Calculated properties

An As dangling bond (backed by one Al, one Ga and one In) with added OH (charge -1; spin moment 1 μB; 0.1 Å into the In0.5Ga0.5As from the interface; nearest its centre are H at 1.2 Å, O at 1.3 Å and Al at 1.7 Å) in a stack of Al2O3 on As-terminated In0.5Ga0.5As(001) was studied in PBEsol on HSE06 geometries (remark: atoms' shifts narrowly missed their lab check; one small model of the interface; the alloy is an ordered stand-in; the passivant doesn't stay bonded at the defect; the defect has rebonded away from its first site), where its As 3d ΔBE due to the defect (initial state, single atom, r = 5.4 Å from the defect centre) equals 0.52 eV.